Calculated properties

According to r2SCAN-D4//ωB97X-D3(BJ), the gas-phase dissociative ionization e⁻ + Hacnac → CH3NHC(CH)CH3 + CH3CO⁺ + 2 e⁻ (parent molecule: 4-methylamino-3-penten-2-one) has a thermochemical threshold energy at 0 K of 11.54 eV.

At the r2SCAN+rVV10 level, the reaction H2O(g) → OH* + H* (dissociative adsorption) at neighbouring atoms of two dimers in one row (bare Si and bare Si) on otherwise H-saturated Si(001)(2×1) (in-plane supercell area 2.36 nm²) (remark: this method missed its lab check on barriers) shows an activation barrier (from the adsorbed state) of 0.04 eV, a transition-state energy (relative to the separated reactants) of -0.65 eV and a reverse barrier of 2.24 eV.

According to rev-vdW-DF2//r2SCAN+rVV10, the reaction O-H* + PH3 → O-PH2* + H2 on methylated a-SiO₂ slab modeling SiOCH, bearing 2.8 Si-CH₃ groups and 1.4 OH groups per nm² (in-plane cell area 1.45 nm²) (remark: not checked against measurements; one patch of a glass that a learned potential made; the slab may have a lower form) has a reaction energy (from the separated reactants to the adsorbed products) of 0.09 eV, a reaction energy (from the separated reactants to the separated products) of 0.14 eV and a desorption energy of the gaseous product of 0.05 eV.

According to ωB97M(2)//PBE0-D3(BJ), the gas-phase reaction SiCpH3 → SiCpH2 + H has a bond dissociation enthalpy at 298 K of 386.0 kJ/mol.

According to LAK on r2SCAN geometries, a Zn atom (bonded to 4 O; 2.56 Å from the defect) at interstitial H (charge -1; as a hydroxyl; nearest metals Zn at 2.4 Å, Zn at 2.6 Å, In at 2.7 Å, In at 2.7 Å and Zn at 2.8 Å) in amorphous 2:1:3 indium-gallium-zinc oxide (remark: such values missed their lab check; a learned potential made the glass; it may ionize in a larger cell; metals trap two of the electrons, and in HSE06 such forms are almost never as stable as charge +1; includes a lasting rearrangement of the glass) has a quadrupole coupling C_Q of ⁶⁷Zn of 14.3 MHz.

According to PBEsol, Lu-doped wurtzite AlN with Lu on 50% of cation sites (fully relaxed, single Al₂₄Lu₂₄N₄₈ SQS, single domain) (remark: not checked against measurements) has a piezoelectric constant e33 of 2.83 C/m², a piezoelectric constant e31 of -0.77 C/m², a piezoelectric constant e15 of -0.18 C/m² and a piezoelectric constant e31,f of a clamped film of -3.09 C/m².

At the ωB97X-D3(BJ) level, gaseous IrCp(CO)(NCMe) (name: (acetonitrile)(carbonyl)(cyclopentadienyl)iridium) shows a shortest Ir-C distance (center to ligand) of 1.833 Å, a longest Ir-C distance (center to ligand) of 2.309 Å, a Ir-N distance of 1.985 Å, a C-Ir-Cp angle of 138 degrees, a C-Ir-N angle of 89 degrees and a Cp-Ir-N angle of 133 degrees.

According to r2SCAN, the metal-to-metal interface of bcc Mo(110) with an interfacial H dose of 12.5 × 10¹⁴ at/cm² (stack given from the bottom upwards, close-packed rows aligned) (remark: an idealized interface) has a net Bader charge per area of the H of -5.5 e/nm².

At the LAK on r2SCAN geometries level, an O atom (neighbours Ga at 1.85 Å (which has 4 O), Zn at 1.91 Å (3 O), Zn at 2.06 Å (4 O), Zn at 2.08 Å (3 O); 3.04 Å from the defect) at an O vacancy (charge 0; the missing O was bonded to 1 Ga and 3 Zn; nearest metals Ga at 1.6 Å, Zn at 1.7 Å, Zn at 2.5 Å, Zn at 2.6 Å and Zn at 3.7 Å) in amorphous InGaZnO4 of low density (5.24 g/cm³) (remark: such values missed their lab check; a learned potential made the glass) shows a quadrupole coupling C_Q of ¹⁷O of 2.28 MHz and a field-gradient asymmetry η of 0.86.

According to r2SCAN, an In atom (bonded to 6 O; to 5 O without the defect; 2.98 Å from the defect) at an O vacancy (charge +2; the missing O was bonded to 2 In and 2 Ga; nearest metals In at 2.2 Å, In at 2.5 Å, Ga at 2.5 Å, Ga at 2.6 Å and In at 3.0 Å) in amorphous In-Ga-Zn oxide (In:Ga:Zn = 2:1:1) (remark: such values missed their lab check, which had only other elements; a learned potential made the glass; includes a lasting rearrangement of the glass) has a quadrupole coupling C_Q of ¹¹⁵In of 111 MHz and a field-gradient asymmetry η of 0.24.

According to rev-vdW-DF2, the dissociation of adsorbed CH₃NH into adsorbed CH₂NH and H on the Co/Si-terminated CoSi(100) surface (remark: this method missed its lab check) has an activation barrier from the adsorbed reactant of 0.85 eV.

According to HSE06 on r2SCAN geometries, a Zn atom (bonded to 4 O; 2.87 Å from the defect) at an O vacancy holding two H (charge +2; as one H on metal and a hydroxyl; the missing O was bonded to 1 In, 1 Ga and 1 Zn; nearest metals Zn at 1.7 Å, Ga at 2.0 Å, In at 2.8 Å, Zn at 3.3 Å and Zn at 3.3 Å) in amorphous 5:1:6 indium-gallium-zinc oxide (remark: such values missed their lab check; a learned potential made the glass) has a quadrupole coupling C_Q of ⁶⁷Zn of 30.3 MHz.

According to r2SCAN with semicore states, a Ga atom (bonded to 4 O at 1.79 to 1.99 Å) in amorphous 2:2:1 indium-gallium-zinc oxide (undefected host, quenched structure no. 7) (remark: such values missed their lab check; a learned potential made the glass) has a quadrupole coupling C_Q of ⁷¹Ga of 32.7 MHz.

According to r2SCAN+rVV10 on rescaled r2SCAN geometries, H bound to the C vacancy in VC (Fm3̄m, #225) (remark: not checked against measurements; run without spin, though r2SCAN would give the crystal moments) has a log10 of the vacancies per host atom needed to trap half of the H (100 °C) of -26.3, a log10 of the vacancies per host atom needed to trap half of the H (400 °C) of -14.5 and a log10 of the vacancies per host atom needed to trap half of the H (800 °C) of -9.1.

At the optB86b-vdW on r2SCAN geometries level, TiAlN2 (I41/amd) (an ordered alloy) shows an energy of formation of -1.54 eV/atom.

According to HSE06, aluminum substituting for gallium (Al_Ga) in alpha-Ga₂O₃ (neutral charge state) has a distance from Al to O (the 3 nearest O) of 1.88 Å, a stretching force constant between Al and O (the 3 nearest O) of 4.6 eV/Å², a distance from Al to O (the 4th to 6th nearest O) of 1.99 Å and a stretching force constant between Al and O (the 4th to 6th nearest O) of 0.8 eV/Å².